First-principles data

## InAlBi2 (space group I-42d), (102) surface
DFT-r2SCAN results
remark: on (102), O next to Al, H to Bi
Ea(H2O* dissociation, r2SCAN): 0.91 eV
DFT-r2SCAN reaction barrier for H2O dissociation starting from the free molecule and clean surface: 0.01 eV
r2SCAN dissociative adsorption energy of H2O (adjacent fragments): -0.82 eV
ETS for H2O dissociation in r2SCAN: 0.008 eV

## Li2PdSb (lithium palladium antimonide) (space group F-43m, No. 216), (111) face
DFT-r2SCAN results
remark: on the second side of (111), O next to Li, H to Sb
Ea(H2O* dissociation, r2SCAN): 0.36 eV
r2SCAN dissociative adsorption energy of H2O (adjacent fragments): -0.62 eV
ETS for H2O dissociation in r2SCAN: -0.284 eV

## Hf5Zr3N2 (hafnium zirconium nitride) (space group C2/m, No. 12), (001) face
DFT-r2SCAN results
remark: on the Hf3Zr side of (001), next to Hf
Ea(H2O* dissociation, r2SCAN): 0.07 eV

## Ti6SiC4 (space group Cmcm), (130) surface
DFT-r2SCAN results
remark: on (130), O next to Ti, H to C and Ti
Ea(H2O* dissociation, r2SCAN): 0.18 eV
ETS for H2O dissociation in r2SCAN: -0.741 eV

## hexagonal dipalladium silicide, (11-21) face
DFT-r2SCAN results
remark: on the first side of (11−21), O next to Si, H to Pd
Ea(H2O* dissociation, r2SCAN): 0.59 eV
DFT-r2SCAN reaction barrier for H2O dissociation starting from the free molecule and clean surface: 0.20 eV
r2SCAN dissociative adsorption energy of H2O (adjacent fragments): -1.07 eV
ETS for H2O dissociation in r2SCAN: 0.201 eV

## Hf-Cu compound Hf3Cu4 (space group I4/mmm, No. 139), (110) face
DFT-r2SCAN results
remark: on (110), O next to Hf, H to Cu and Hf
Ea(H2O* dissociation, r2SCAN): 0.13 eV
ETS for H2O dissociation in r2SCAN: -1.023 eV

## Ti3TaN (titanium tantalum nitride) (space group Pm-3m, No. 221), (100) face
DFT-r2SCAN results
remark: on the TiTa side of (100), O nearest to Ta and Ti, H to Ta
Ea(H2O* dissociation, r2SCAN): 0.10 eV
ETS for H2O dissociation in r2SCAN: -0.782 eV

## Li15Ge4 (space group I-43d), (110) surface
DFT-r2SCAN results
remark: on the second side of (110), O next to Li, H to Ge and Li
Ea(H2O* dissociation, r2SCAN): 0.06 eV
ETS for H2O dissociation in r2SCAN: -1.071 eV

## Ta-Mo compound Ta7Mo (space group Cmmm, No. 65), (041) face
DFT-r2SCAN results
remark: on (041), next to Ta
Ea(H2O* dissociation, r2SCAN): 0.15 eV
r2SCAN dissociative adsorption energy of H2O (adjacent fragments): -3.30 eV
ETS for H2O dissociation in r2SCAN: -0.635 eV

## Ta3Si2N (space group P4_132, No. 213), (221) face
DFT-r2SCAN results
remark: on the SiN side of (221), O next to Ta, H to N and Ta
Ea(H2O* dissociation, r2SCAN): 0.36 eV
ETS for H2O dissociation in r2SCAN: -0.838 eV

## Fe-Ni-Ga compound Fe2Ni5Ga (space group Fmmm, No. 69), (012) face
DFT-r2SCAN results
remark: on (012), O next to Fe, H to Fe and Ni
Ea(H2O* dissociation, r2SCAN): 0.67 eV
ETS for H2O dissociation in r2SCAN: 0.12 eV

## Zr3Cu4Ge2 (zirconium copper germanide) (space group P-62m, No. 189), (11-20) face
DFT-r2SCAN results
remark: on the Zr2Cu side of (11−20), O next to Zr, H to Cu and Zr
Ea(H2O* dissociation, r2SCAN): 0.24 eV
r2SCAN dissociative adsorption energy of H2O (adjacent fragments): -2.75 eV
ETS for H2O dissociation in r2SCAN: -0.953 eV

## Cu-Au compound Cu2Au (space group Cmcm, No. 63), (010) face
DFT-r2SCAN results
remark: on (010), O next to Au and Cu, H to Au
Ea(H2O* dissociation, r2SCAN): 1.45 eV
DFT-r2SCAN reaction barrier for H2O dissociation starting from the free molecule and clean surface: 1.13 eV
ETS for H2O dissociation in r2SCAN: 1.133 eV

## Hf4Bi3Te (hafnium bismuth telluride) (space group Pmmn, No. 59), (001) face
DFT-r2SCAN results
remark: on (001), O next to Hf, H to Bi
Ea(H2O* dissociation, r2SCAN): 1.90 eV
DFT-r2SCAN reaction barrier for H2O dissociation starting from the free molecule and clean surface: 1.77 eV
r2SCAN dissociative adsorption energy of H2O (adjacent fragments): 1.71 eV
ETS for H2O dissociation in r2SCAN: 1.77 eV

## Y-Ag-Al compound YAgAl2 (space group R-3m, No. 166), (0001) face
DFT-r2SCAN results
remark: on the YAg2 side of (0001), O next to Y, H to Ag and Y
Ea(H2O* dissociation, r2SCAN): 0.71 eV
ETS for H2O dissociation in r2SCAN: -0.28 eV
r2SCAN dissociative adsorption energy of H2O (adjacent fragments): -1.47 eV

## A15 Nb3Al (space group Pm-3n), (100) surface
DFT-r2SCAN results
remark: on the Nb2Al side of (100), next to Nb
Ea(H2O* dissociation, r2SCAN): 0.28 eV
ETS for H2O dissociation in r2SCAN: -0.617 eV

## Ta-Mo-Fe compound Ta4Mo3Fe (space group Pmmm, No. 47), (001) face
DFT-r2SCAN results
remark: on the TaFe side of (001), O nearest to Ta, H to Fe
Ea(H2O* dissociation, r2SCAN): 0.37 eV
ETS for H2O dissociation in r2SCAN: -0.425 eV

## Rh-V-Sn compound Rh2VSn (space group I4/mmm, No. 139), (112) face
DFT-r2SCAN results
remark: on (112), O next to V, H to Rh and V
Ea(H2O* dissociation, r2SCAN): 0.60 eV
r2SCAN dissociative adsorption energy of H2O (adjacent fragments): -1.51 eV
ETS for H2O dissociation in r2SCAN: -0.208 eV

## MnGe2 (manganese germanide) (space group I4/mcm, No. 140), (101) face
DFT-r2SCAN results
remark: on (101), O next to Mn, H to Ge and Mn
Ea(H2O* dissociation, r2SCAN): 1.08 eV
DFT-r2SCAN reaction barrier for H2O dissociation starting from the free molecule and clean surface: 0.57 eV
ETS for H2O dissociation in r2SCAN: 0.574 eV

## Ta-Nb-Ru compound Ta2NbRu (space group Fm-3m, No. 225), (110) face
DFT-r2SCAN results
remark: on (110), O next to Nb and Ta, H to Ta
Ea(H2O* dissociation, r2SCAN): 0.32 eV
ETS for H2O dissociation in r2SCAN: -0.53 eV

## AcAu3Ge (actinium gold germanide) (space group I4mm, No. 107), (112) face
DFT-r2SCAN results
remark: on the Ge side of (112), O next to Ac, H to Ac and Ge
Ea(H2O* dissociation, r2SCAN): 0.64 eV
ETS for H2O dissociation in r2SCAN: -0.321 eV

## LiZrGe (space group P4/nmm), (001) surface
DFT-r2SCAN results
remark: on (001), O next to Li, H to Ge, Li and Zr
Ea(H2O* dissociation, r2SCAN): 0.30 eV
ETS for H2O dissociation in r2SCAN: -0.664 eV

## Ti-W compound Ti2W (space group C2/m, No. 12), (001) face
DFT-r2SCAN results
remark: on (001), next to Ti
Ea(H2O* dissociation, r2SCAN): 0.15 eV
ETS for H2O dissociation in r2SCAN: -0.853 eV

## YRu2B2 (yttrium ruthenium boride) (space group Fddd, No. 70), (111) face
DFT-r2SCAN results
remark: on (111), O next to Y, H to Ru and Y
Ea(H2O* dissociation, r2SCAN): 0.35 eV
ETS for H2O dissociation in r2SCAN: -0.777 eV

## Ta-Nb-Au compound TaNb2Au (space group Cmmm, No. 65), (001) face
DFT-r2SCAN results
remark: on (001), next to Nb
Ea(H2O* dissociation, r2SCAN): 0.71 eV
DFT-r2SCAN reaction barrier for H2O dissociation starting from the free molecule and clean surface: 0.34 eV
r2SCAN dissociative adsorption energy of H2O (adjacent fragments): -1.86 eV
ETS for H2O dissociation in r2SCAN: 0.341 eV

## rock-salt TiC (space group Fm-3m), (310) surface
DFT-r2SCAN results
remark: on (310), O next to Ti, H to C and Ti
Ea(H2O* dissociation, r2SCAN): 0.17 eV
ETS for H2O dissociation in r2SCAN: -0.936 eV

## In4GeSb2Te (space group I-42m, No. 121), (110) face
DFT-r2SCAN results
remark: on the InSb2 side of (110), O next to In, H to Sb
Ea(H2O* dissociation, r2SCAN): 1.21 eV
DFT-r2SCAN reaction barrier for H2O dissociation starting from the free molecule and clean surface: 0.50 eV
r2SCAN dissociative adsorption energy of H2O (adjacent fragments): 0.04 eV
ETS for H2O dissociation in r2SCAN: 0.5 eV

## Ti-Ni-Ga compound TiNi4Ga3 (space group Im-3m, No. 229), (110) face
DFT-r2SCAN results
remark: on the TiNi2Ga side of (110), O next to Ti, H to Ni and Ti
Ea(H2O* dissociation, r2SCAN): 0.37 eV
ETS for H2O dissociation in r2SCAN: -0.686 eV
r2SCAN dissociative adsorption energy of H2O (adjacent fragments): -1.75 eV

## rock-salt zirconium(III) nitride, (100) face
DFT-r2SCAN results
remark: on (100), O next to Zr, H to N and Zr
Ea(H2O* dissociation, r2SCAN): 0.21 eV
ETS for H2O dissociation in r2SCAN: -0.45 eV

## Hf-Zr-Ir compound HfZrIr (space group Pnma, No. 62), (001) face
DFT-r2SCAN results
remark: on (001), O next to Zr, H to Ir and Zr
Ea(H2O* dissociation, r2SCAN): 0.18 eV
ETS for H2O dissociation in r2SCAN: -0.88 eV

## Er-Co-Ga compound Er3Co2Ga9 (space group Immm, No. 71), (001) face
DFT-r2SCAN results
remark: on (001), O next to Er, H to Er and Ga
Ea(H2O* dissociation, r2SCAN): 0.45 eV
r2SCAN dissociative adsorption energy of H2O (adjacent fragments): -1.64 eV
ETS for H2O dissociation in r2SCAN: -0.528 eV

## manganese tetraboride (MnB4) (space group Pnnm, No. 58), (101) face
DFT-r2SCAN results
remark: on (101), nearest to B
Ea(H2O* dissociation, r2SCAN): 0.24 eV
ETS for H2O dissociation in r2SCAN: -0.072 eV